Within optB88-vdW//r2SCAN+rVV10, a full inhibitor layer of (diethylamino)trimethylsilane (bound by SiMe3(NEt2) → SiC7H18N* + ½ H2) on Ru(0001) (clean surface) (surface cell area 1.57 nm², 1.9 molecules nm⁻²) (remark: r2SCAN+rVV10 missed its lab check on layers' densities and losses) is found to have a mean ΔEr per molecule of -1.01 eV and an adsorption reaction energy of the weakest-bound molecule in the layer (negative = exothermic) of -1.03 eV.